hybrid DFT (HSE06) gives V_As near the In0.5Al0.5As/In0.5Ga0.5As(001) interface, with the In0.5Al0.5As pseudomorphic (8.1 Å into the In0.5Al0.5As from interface 2, at a site bonded to 2 Al + 2 In) (remark: one site in one model; one charge is only metastable; the defect moves or rebonds away from this site; includes a wider rearrangement of the stack; not converged with the cell's size; this method missed its lab check) a vertical trap level above EV of In0.5Ga0.5As, charge state -2 → -3 of 1.36 eV, an E_relax after vertical transition (-2 → -3) of 0.26 eV, a vertical trap level above EV of In0.5Ga0.5As, charge state -3 → -2 of 0.84 eV, an E_relax after vertical transition (-3 → -2) of 0.26 eV and a configuration-coordinate difference ΔQ between the -2 and -3 charge states of 6.1 amu^½ Å.